{"compound": "initially clean NiSi(010) (Pnma setting, b the shortest axis) after adsorption of 28.3 H/nm²", "system": "lateral cell area of 1.13 nm²", "method": "r2SCAN+rVV10", "remark": "a rebuilt layer, which a real surface needn't reach; from a provisional projection; the starting surface has a lower form", "mean ICOHP of the intact back bonds to Ni, Si before the modification (surface Si bonded to 1 H of the added atoms) [eV]": -2.22, "mean ICOHP of the intact back bonds to Ni, Si after the modification (surface Si bonded to 1 H of the added atoms) [eV]": -2.07}